r²SCAN run on D019 Ti3In [P63/mmc], Hg substituting for In, 1 in 6 finished: a = 5.883 Å, c = 4.782 Å, ⟨d_NN⟩ (dopant site, 12-fold coordination) = 2.942 Å, change in cell volume per atom = -0.345 %
r²SCAN run on HfTiNi4 [F-43m, no. 216] finished: a = 6.758 Å